Calculated properties

Task: estimate the LAK on r2SCAN geometries result for wurtzite CdSe (P63mc) with I on 6.25% of the Se sites (1.1×10²¹ cm⁻³) (periodic array of neutral dopants, at the undoped r2SCAN+rVV10 lattice, no spin-orbit coupling) (remark: not checked against measurements).
Answer: root-mean-square matrix element for electron scattering by dopants, multiplied by the cell volume, at wavevector transfer 0.45 Å⁻¹ and 0.98 eV from the band edge 20 eV Å³

Q: What does r2SCAN meta-GGA give for heavily doped InGaZnO$_{4}$ (R3m) in which 1.4×10²¹ vanadium atoms per cm³ replace 11.1% of the indium atoms (crystal with Ga and Zn in separate layers, periodic array of neutral dopants, at the undoped r2SCAN lattice, site symmetry m, no spin-orbit coupling) (remark: not checked against measurements; another form is close in energy, and other methods may prefer it; the relaxation didn't fully converge)?
A: The root-mean-square matrix element for electron scattering by dopants, multiplied by the cell volume, at wavevector transfer 0.73 Å⁻¹ and 1.51 eV from the band edge is 41 eV Å³.

Task: estimate the LAK on r2SCAN geometries result for GaN:Ti (P63mc, [Ti] = 2.7×10²¹ cm⁻³, 6.25% of Ga sites) (periodic array of neutral dopants, at the undoped r2SCAN lattice, site symmetry m, no spin-orbit coupling) (remark: not checked against measurements; another form is close in energy, and other methods may prefer it; dopant states pin the Fermi level, so the carrier count is an estimate).
Answer: root-mean-square matrix element for electron scattering by dopants, multiplied by the cell volume, at wavevector transfer 0.61 Å⁻¹ and 1.21 eV from the band edge 32 eV Å³

Task: estimate the LAK on r2SCAN geometries result for Y-substituted InAs (F-43m, 1.56% Y occupancy on the In site, 2.8×10²⁰ cm⁻³) (periodic array of neutral dopants, at the undoped r2SCAN+rVV10 lattice, no spin-orbit coupling) (remark: not checked against measurements).
Answer: root-mean-square matrix element for electron scattering by dopants, multiplied by the cell volume, at wavevector transfer 0.45 Å⁻¹ and 1.25 eV from the band edge 110 eV Å³

Task: estimate the TASK on r2SCAN geometries result for Si (Fd-3m) with O on 1.56% of the Si sites (7.7×10²⁰ cm⁻³) (periodic array of neutral dopants, at the undoped r2SCAN lattice, site symmetry mm2, no spin-orbit coupling) (remark: not checked against measurements).
Answer: root-mean-square matrix element for electron scattering by dopants, multiplied by the cell volume, at wavevector transfer 0.58 Å⁻¹ and 0.04 eV from the band edge 23 eV Å³

Task: estimate the LAK on r2SCAN geometries result for In2O3 (Ia-3) with Ti on 1.56% of the In sites (4.8×10²⁰ cm⁻³) (periodic array of neutral dopants, site beside 6 O, at the undoped r2SCAN lattice, site symmetry 2, no spin-orbit coupling) (remark: not checked against measurements; another form is close in energy, and other methods may prefer it).
Answer: root-mean-square matrix element for electron scattering by dopants, multiplied by the cell volume, at wavevector transfer 0.54 Å⁻¹ and 0.99 eV from the band edge 80 eV Å³

Q: What does TASK on r2SCAN geometries give for cerium-doped TiO$_{2}$ in the anatase (I41/amd) structure (Ce on 1.56% of Ti sites, 4.6×10²⁰ Ce atoms per cm³) (periodic array of neutral dopants, at the undoped r2SCAN lattice, no spin-orbit coupling) (remark: not checked against measurements)?
A: The root-mean-square matrix element for electron scattering by dopants, multiplied by the cell volume, at wavevector transfer 0.66 Å⁻¹ and 0.12 eV from the band edge is 69 eV Å³.

Task: estimate the HSE06 on r2SCAN geometries result for diamond:Ge (Fd-3m host, 1.56% Ge occupancy of the C sites, 2.8×10²¹ dopants per cm³) (periodic array of neutral dopants, at the undoped r2SCAN lattice, no spin-orbit coupling) (remark: not checked against measurements).
Answer: root-mean-square matrix element for electron scattering by dopants, multiplied by the cell volume, at wavevector transfer 0.88 Å⁻¹ and 0.00 eV from the band edge 19 eV Å³

Q: What does r2SCAN meta-GGA give for β-Ga$_{2}$O$_{3}$:La (C2/m, [La] = 6.3×10²⁰ cm⁻³, on 1.67% of Ga sites) (periodic array of neutral dopants, site beside 6 O, at the undoped r2SCAN lattice, no spin-orbit coupling) (remark: not checked against measurements)?
A: The root-mean-square matrix element for electron scattering by dopants, multiplied by the cell volume, at wavevector transfer 0.56 Å⁻¹ and 0.92 eV from the band edge is 31 eV Å³.

Q: What does HSE06 on r2SCAN geometries give for In-doped MgZnO$_{2}$ (Pmc2₁), 12.5% In_Mg, 2.6×10²¹ cm⁻³ (ordered alloy, periodic array of neutral dopants, at the undoped r2SCAN lattice, no spin-orbit coupling) (remark: not checked against measurements)?
A: The root-mean-square matrix element for electron scattering by dopants, multiplied by the cell volume, at wavevector transfer 0.96 Å⁻¹ and 1.88 eV from the band edge is 160 eV Å³.

Q: What does LAK on r2SCAN geometries give for Zn2SnO4 (P4122) with Ga on 6.25% of the Zn sites (1.5×10²¹ cm⁻³) (periodic array of neutral dopants, site beside 6 O, at the undoped r2SCAN lattice, site symmetry 2, no spin-orbit coupling) (remark: not checked against measurements; another form is close in energy, and other methods may prefer it)?
A: The root-mean-square matrix element for electron scattering by dopants, multiplied by the cell volume, at wavevector transfer 0.81 Å⁻¹ and 1.69 eV from the band edge is 19 eV Å³.

Task: estimate the LAK on r2SCAN geometries result for GaN:As (P63mc, [As] = 1.2×10²¹ cm⁻³, 2.78% of N sites) (periodic array of neutral dopants, at the undoped r2SCAN lattice, no spin-orbit coupling) (remark: not checked against measurements).
Answer: root-mean-square matrix element for electron scattering by dopants, multiplied by the cell volume, at wavevector transfer 0.61 Å⁻¹ and 1.21 eV from the band edge 29 eV Å³

Task: estimate the LAK on r2SCAN geometries result for Sb-substituted InP (F-43m, 3.12% Sb occupancy on the P site, 6.1×10²⁰ cm⁻³) (periodic array of neutral dopants, at the undoped r2SCAN+rVV10 lattice, no spin-orbit coupling) (remark: not checked against measurements).
Answer: root-mean-square matrix element for electron scattering by dopants, multiplied by the cell volume, at wavevector transfer 0.93 Å⁻¹ and 0.90 eV from the band edge 57 eV Å³

Task: estimate the LAK on r2SCAN geometries result for Zn$_{2}$SnO$_{4}$ (P$_{4122}$) with Ge/(Ge+Sn) = 6.25% (7.7×10²⁰ cm⁻³) (periodic array of neutral dopants, at the undoped r2SCAN lattice, no spin-orbit coupling) (remark: not checked against measurements).
Answer: root-mean-square matrix element for electron scattering by dopants, multiplied by the cell volume, at wavevector transfer 0.63 Å⁻¹ and 1.11 eV from the band edge 11 eV Å³

Q: What does TASK on r2SCAN geometries give for anatase TiO2 (I41/amd) with Zr on 1.56% of the Ti sites (4.6×10²⁰ cm⁻³) (periodic array of neutral dopants, at the undoped r2SCAN lattice, no spin-orbit coupling) (remark: not checked against measurements)?
A: The root-mean-square matrix element for electron scattering by dopants, multiplied by the cell volume, at wavevector transfer 0.66 Å⁻¹ and 0.12 eV from the band edge is 35 eV Å³.

Q: What does HSE06 on r2SCAN geometries give for crystalline BP (F-43m) containing 6.25 O_P impurities per hundred P sites (2.7×10²¹ cm⁻³) (periodic array of neutral dopants, at the undoped r2SCAN lattice, site symmetry 3m, no spin-orbit coupling) (remark: not checked against measurements)?
A: The root-mean-square matrix element for electron scattering by dopants, multiplied by the cell volume, at wavevector transfer 1.39 Å⁻¹ and 0.10 eV from the band edge is 10 eV Å³.

Task: estimate the TASK on r2SCAN+rVV10 geometries result for hexagonal WS$_{2}$ (2H, P63/mmc) with 6.25% Se occupancy of the S site (2.3×10²¹ Se atoms/cm³) (bulk layered crystal, periodic array of neutral dopants, at the undoped r2SCAN+rVV10 lattice, no spin-orbit coupling) (remark: not checked against measurements).
Answer: root-mean-square matrix element for electron scattering by dopants, multiplied by the cell volume, at wavevector transfer 1.14 Å⁻¹ and 0.01 eV from the band edge 5 eV Å³

Q: What does LAK on r2SCAN geometries give for Si-doped MgZnO$_{2}$ (Pmc2₁), 12.5% Si_Mg, 2.6×10²¹ cm⁻³ (ordered alloy, periodic array of neutral dopants, at the undoped r2SCAN lattice, no spin-orbit coupling) (remark: not checked against measurements)?
A: The root-mean-square matrix element for electron scattering by dopants, multiplied by the cell volume, at wavevector transfer 0.96 Å⁻¹ and 1.88 eV from the band edge is 35 eV Å³.

Task: estimate the LAK on r2SCAN geometries result for GaN (P63mc) with B on 1.39% of the Ga sites (6.1×10²⁰ cm⁻³) (periodic array of neutral dopants, at the undoped r2SCAN lattice, no spin-orbit coupling) (remark: not checked against measurements).
Answer: root-mean-square matrix element for electron scattering by dopants, multiplied by the cell volume, at wavevector transfer 0.40 Å⁻¹ and 0.65 eV from the band edge 36 eV Å³

Task: estimate the HSE06 on r2SCAN geometries result for Al-doped MgZnO$_{2}$ (Pmc2₁), 12.5% Al_Mg, 2.6×10²¹ cm⁻³ (ordered alloy, periodic array of neutral dopants, at the undoped r2SCAN lattice, no spin-orbit coupling) (remark: not checked against measurements).
Answer: root-mean-square matrix element for electron scattering by dopants, multiplied by the cell volume, at wavevector transfer 0.96 Å⁻¹ and 1.88 eV from the band edge 20 eV Å³

Task: estimate the TASK on r2SCAN geometries result for Zn$_{2}$SnO$_{4}$ (P$_{4122}$), with 12.5% of Sn replaced by W (1.5 × 10^21 cm^-3) (periodic array of neutral dopants, at the undoped r2SCAN lattice, no spin-orbit coupling) (remark: not checked against measurements).
Answer: root-mean-square matrix element for electron scattering by dopants, multiplied by the cell volume, at wavevector transfer 0.81 Å⁻¹ and 1.69 eV from the band edge 55 eV Å³

Task: estimate the LAK on r2SCAN geometries result for α-phase Ga$_{2}$O$_{3}$ (space group R-3c) with 3.12% of the Ga atoms replaced by Sn (1.3×10²¹ cm⁻³) (periodic array of neutral dopants, at the undoped r2SCAN lattice, no spin-orbit coupling) (remark: not checked against measurements).
Answer: root-mean-square matrix element for electron scattering by dopants, multiplied by the cell volume, at wavevector transfer 0.70 Å⁻¹ and 1.31 eV from the band edge 75 eV Å³

Q: What does LAK on r2SCAN geometries give for α-Ga$_{2}$O$_{3}$:Al (R-3c) with 1.56% of Ga replaced by Al (6.5 × 10^20 cm^-3) (periodic array of neutral dopants, at the undoped r2SCAN lattice, no spin-orbit coupling) (remark: not checked against measurements)?
A: The root-mean-square matrix element for electron scattering by dopants, multiplied by the cell volume, at wavevector transfer 0.59 Å⁻¹ and 1.04 eV from the band edge is 32 eV Å³.

Task: estimate the LAK on r2SCAN geometries result for Se-doped SnO$_{2}$ (P42/mnm, 1.04% of O sites substituted, 5.7×10²⁰ cm⁻³) (periodic array of neutral dopants, at the undoped r2SCAN lattice, site symmetry m, no spin-orbit coupling) (remark: not checked against measurements; another form is close in energy, and other methods may prefer it).
Answer: root-mean-square matrix element for electron scattering by dopants, multiplied by the cell volume, at wavevector transfer 0.57 Å⁻¹ and 1.07 eV from the band edge 34 eV Å³